Simulation summary

Formula	Case	Functional	Remark	Result
bare TiN(100) surface	reaction Mo(C6H6)2 → C12H11Mo* + H* (by C-H scission, on the surface's metal atoms) at a full inhibitor layer of aniline (bound by aniline → C6H6N* + ½ H2; 4.5 per nm²), 1.78 nm² supercell	optB88-vdW//r2SCAN+rVV10	not checked against measurements; a spectator ligand has slipped on or left its metal; a structure isn't fully relaxed	TS energy relative to separated reactants 3.54 eV; ΔE‡ shift of the TS level by the inhibitor (inhibited − uninhibited, best site on each) 3.22 eV
a-SiO2 with an OH site density of 4.1 sites/nm²	reaction O-H* + Hf(NMe2)4 → O-Hf(NMe2)3* + HNMe2 (Hf(NMe2)4 = tetrakis(dimethylamido)hafnium) at a full inhibitor layer of butyltrihydroxysilane (bound by Si(nBu)(OH)3 + H* → SiC4H11O2* + H2O; 2.8 per nm²), less one molecule per cell,, 1.45 nm² supercell	HSE06-D3(BJ)//r2SCAN+rVV10	not checked against measurements; from a constrained structure, not a true saddle; one patch of a glass that a learned potential made; the slab has a lower form	TS energy relative to separated reactants -1.47 eV
bare molybdenum(110)	reaction [C5H14NSi]* + Hf(NMe2)4 → NMe2* + [C5H14NSi]Hf(NMe2)3* (Hf(NMe2)4 = tetrakis(dimethylamido)hafnium) at a full inhibitor layer of (dimethylamino)trimethylsilane (bound by SiMe3(NMe2) → SiC5H14N* + ½ H2; 2.0 per nm²), 1.54 nm² supercell	optB88-vdW//r2SCAN+rVV10	not checked against measurements	TS energy relative to separated reactants 1.82 eV; activation energy from the adsorbed state 2.60 eV; final-state energy with products adsorbed, relative to reactants at infinite separation -0.26 eV
a-HfO2 with an OH site density of 6.7 sites/nm²	reaction O-H* + MoCl5 → O-MoCl4* + HCl at a full inhibitor layer of 3-hexyne (bound by hexyne + H* → C6H11*; 2.5 per nm²), less one molecule per cell,, 1.19 nm² supercell	HSE06-D3(BJ)//r2SCAN+rVV10	not checked against measurements; from a constrained structure, not a true saddle; one patch of a glass that a learned potential made; the true top may be higher	TS energy relative to separated reactants -1.66 eV; activation energy from the adsorbed state 0.51 eV; ΔE‡ shift of the TS level by the inhibitor (inhibited − uninhibited, best site on each) 0.70 eV